[HSE06] Co₂Pd₃Pt₃ in Fmmm: density of states N(E) averaged over approximately E_F ± 0.4 eV = 0.501 states/eV per atom, spin polarisation near the Fermi level = -37.72 %, highest Gamma-point phonon wavenumber of the calculated cell = 240.4 cm⁻¹, max. atomic spin moment m_s = 2.536 μB
[MS0] Ag₂CuSbTe₄ in Cmmm: density of states N(E) averaged over approximately E_F ± 0.4 eV = 0.462 states/eV per atom
[HSE06] Pd₈STe in P4̄: density of states N(E) averaged over approximately E_F ± 0.4 eV = 0.357 states/eV per atom, highest Gamma-point phonon wavenumber of the calculated cell = 265.9 cm⁻¹
[HSE06] Al₂LaSiZn in Fmm2: density of states N(E) averaged over approximately E_F ± 0.4 eV = 0.390 states/eV per atom
[HSE12+SOC] Hf₂N₆TaZr₃ in R32: density of states N(E) averaged over approximately E_F ± 0.4 eV = 0.221 states/eV per atom
[r2SCAN+SOC] TiAl3Co4 in Im-3m: density of states N(E) averaged over approximately E_F ± 0.4 eV = 0.585 states/eV per atom
[GGA-PBEsol] AsBaPt in P6̄m2: density of states N(E) averaged over approximately E_F ± 0.4 eV = 0.654 states/eV per atom, highest Gamma-point phonon wavenumber of the calculated cell = 214.3 cm⁻¹
[HISS] GaIr₂YZr in F222: density of states N(E) averaged over approximately E_F ± 0.4 eV = 0.470 states/eV per atom
[TM] MgMoSe₄ in P2/c: density of states N(E) averaged over approximately E_F ± 0.4 eV = 0.416 states/eV per atom
[AM05] Hf₂N₆TaV₃ in R32: density of states N(E) averaged over approximately E_F ± 0.4 eV = 0.440 states/eV per atom
[r²SCAN] MgS₄Sn₅Te₂ in P3m1, same cell size and shape as Cd₅MgS₄Te₂: density of states N(E) averaged over approximately E_F ± 0.4 eV = 0.342 states/eV per atom
[GGA-PBEsol] AlGa₂Mn₆Si₃ in Immm: density of states N(E) averaged over approximately E_F ± 0.4 eV = 0.631 states/eV per atom, spin polarisation near the Fermi level = -43.10 %, isotropic shear modulus μ (Hill approximation) = 70.31 GPa, E_VRH = 186.2 GPa, highest Gamma-point phonon wavenumber of the calculated cell = 373.6 cm⁻¹, max. atomic spin moment m_s = 2.025 μB
[LDA] CoGe2 in Cmce, +1.5% biaxial strain in the (100) plane: density of states N(E) averaged over approximately E_F ± 0.4 eV = 0.486 states/eV per atom, strain energy = 5.187 meV atom⁻¹, average in-plane stress (σ_xx + σ_yy)/2 (tensile > 0) = 3.921 GPa
[r2SCAN+D3(BJ)] Mo₂S₅Te₃Ti₂ in P3m1, +2.25% uniaxial strain parallel to [11̄00]: density of states N(E) averaged over approximately E_F ± 0.4 eV = 0.393 states/eV per atom, strain energy = 2.977 meV atom⁻¹, uniaxial tensile stress (negative in compression) = 2.314 GPa
[AM05] AlLa₆SnZn₄ in I4/mmm: density of states N(E) averaged over approximately E_F ± 0.4 eV = 0.848 states/eV per atom
[LDA] Ag₃In₃SeTe₅ in Cm: density of states N(E) averaged over approximately E_F ± 0.4 eV = 0.464 states/eV per atom, ΔH_mix relative to AgInSe₂ (R3̄m) and AgInTe₂ (R3̄m) = 7.409 meV atom⁻¹
[r2SCAN-L] BPt₂ in Pnnm: density of states N(E) averaged over approximately E_F ± 0.4 eV = 0.286 states/eV per atom
[HSE06] C₇Ge₄Sn in P3m1: density of states N(E) averaged over approximately E_F ± 0.4 eV = 0.138 states/eV per atom
[GGA-PBEsol] CuSc₄Sn₄Zn₃ in Imm2: density of states N(E) averaged over approximately E_F ± 0.4 eV = 0.430 states/eV per atom
[r²SCAN] B₆N₅Sb in Pmm2: density of states N(E) averaged over approximately E_F ± 0.4 eV = 0.103 states/eV per atom
[HSE06] Cd2STe in I41/amd: density of states N(E) averaged over approximately E_F ± 0.4 eV = 0.143 states/eV per atom, highest Gamma-point phonon wavenumber of the calculated cell = 252.6 cm⁻¹
[v2-sregTM] Sn2WMoSe8 in P3m1: density of states N(E) averaged over approximately E_F ± 0.4 eV = 0.204 states/eV per atom
[GGA-PBEsol] AlCo₃ in I4/mmm: density of states N(E) averaged over approximately E_F ± 0.4 eV = 1.174 states/eV per atom, spin polarisation near the Fermi level = -63.56 %, max. atomic spin moment m_s = 1.706 μB
[GGA-PBEsol] LaSnP2 in P4/mmm (remark: doubtful): density of states N(E) averaged over approximately E_F ± 0.4 eV = 0.460 states/eV per atom
[r²SCAN] CsCl-type AlSc: density of states N(E) averaged over approximately E_F ± 0.4 eV = 0.440 states/eV per atom
[LDA] La6SnPbO4 in Cmmm: density of states N(E) averaged over approximately E_F ± 0.4 eV = 0.473 states/eV per atom
[r²SCAN] Al₃CoNiRu in P4mm: density of states N(E) averaged over approximately E_F ± 0.4 eV = 0.390 states/eV per atom, highest Gamma-point phonon wavenumber of the calculated cell = 407.9 cm⁻¹
[WC] antiperovskite AlNSc₃: density of states N(E) averaged over approximately E_F ± 0.4 eV = 0.455 states/eV per atom
[LDA] Ge₂P₃Si in P1̄: density of states N(E) averaged over approximately E_F ± 0.4 eV = 0.088 states/eV per atom, ΔH_mix relative to SiP (R3̄m) and GeP (R3̄m) = 2.091 meV atom⁻¹
[r2SCAN-L] Ge₃Mo₈Si in P422: density of states N(E) averaged over approximately E_F ± 0.4 eV = 0.822 states/eV per atom, ΔH_mix relative to Mo₂Si (I4/mcm) and Mo₂Ge (I4/mcm) = 6.906 meV atom⁻¹
[rVV10] MoNb₂S₈Zr in P3m1 (remark: doubtful: two programs disagree under rVV10): density of states N(E) averaged over approximately E_F ± 0.4 eV = 0.416 states/eV per atom
[HSE06] scandium trialuminide in R3̄m: density of states N(E) averaged over approximately E_F ± 0.4 eV = 0.285 states/eV per atom